Task: estimate the rev-vdW-DF2 result for the (1 1 0) face of Nb2Mo3 (I4/mmm, tetragonal) (9.0 Å film).
Answer: density of states within about 0.2 eV of the Fermi level 0.811 states/eV per atom

Task: estimate the DFT (PBE) result for the (1 0 0) face of CoNiAl2 (I4/mmm, tetragonal) (8.1 Å film).
Answer: density of states within about 0.2 eV of the Fermi level 0.595 states/eV per atom, spin polarisation near the Fermi level 3.42 % and largest spin moment on one atom 0.219 μB

Task: estimate the r2SCAN meta-GGA result for a (100)-cut slab of AgCuAl (about 8 Å thick, with Ni for the outermost Ag) (remark: doubtful).
Answer: density of states within about 0.2 eV of the Fermi level 0.335 states/eV per atom

Task: estimate the DFT (PBEsol) result for ordered PdGe0.5Si0.5 (Pmc2_1, orthorhombic).
Answer: density of states within about 0.2 eV of the Fermi level 0.282 states/eV per atom

Task: estimate the WC result for a (110)-cut slab of NaBi (about 14 Å thick ({100} on the underlying cubic axes), with Li for the outermost Na) (remark: doubtful).
Answer: density of states within about 0.2 eV of the Fermi level 0.442 states/eV per atom

Q: What does DFT-LDA give for the (1 1 0) face of LaB6 (lanthanum hexaboride) (Pm-3m, cubic) (8.8 Å film)?
A: The density of states within about 0.2 eV of the Fermi level is 0.313 states/eV per atom.

Q: What does DFT (PBEsol) give for the (1 1 0) face of face-centered cubic hafnium (9.4 Å film)?
A: The density of states within about 0.2 eV of the Fermi level is 1.302 states/eV per atom.

Task: estimate the DFT (PBE) result for the (110) surface of MnFe (P4/mmm) (3.4 Å film) (remark: doubtful).
Answer: density of states within about 0.2 eV of the Fermi level 2.082 states/eV per atom

Q: What does DFT (PBE) give for the (1 1 0) face of RuFe2Ni (P4/mmm, tetragonal) (8.4 Å film)?
A: The density of states within about 0.2 eV of the Fermi level is 1.414 states/eV per atom, the spin polarisation near the Fermi level is 0.25 % and the largest spin moment on one atom is 2.916 μB.

Task: estimate the DFT (PBEsol) result for FeCo2Pt (Pmmm).
Answer: density of states within about 0.2 eV of the Fermi level 1.005 states/eV per atom, mean Fermi velocity 2.931 10⁵ m/s, spin polarisation near the Fermi level -51.77 %, shear modulus (Hill average) 101.4 GPa, Young's modulus (Hill average) 266.0 GPa and largest spin moment on one atom 2.623 μB

Task: estimate the DFT-LDA result for the (0001) face of hcp copper (4.1 Å film).
Answer: density of states within about 0.2 eV of the Fermi level 0.293 states/eV per atom

Q: What does DFT (PBE) give for Ca3Hg2 (P4/mbm, tetragonal)?
A: The density of states within about 0.2 eV of the Fermi level is 0.790 states/eV per atom.

Q: What does DFT (PBEsol) give for the (11-20) face of HfWC (P3m1, trigonal) (4.6 Å film)?
A: The density of states within about 0.2 eV of the Fermi level is 0.585 states/eV per atom.

Task: estimate the DFT-LDA result for the (11-20) face of MoIr (P-6m2, hexagonal) (5.5 Å film).
Answer: density of states within about 0.2 eV of the Fermi level 1.100 states/eV per atom

Q: What does optB88-vdW give for the (10-10) face of δ′-niobium nitride (10.3 Å film)?
A: The density of states within about 0.2 eV of the Fermi level is 0.515 states/eV per atom.

Q: What does MS2 give for the (1 1 0) face of B2 CoGa (8.1 Å film)?
A: The density of states within about 0.2 eV of the Fermi level is 0.558 states/eV per atom.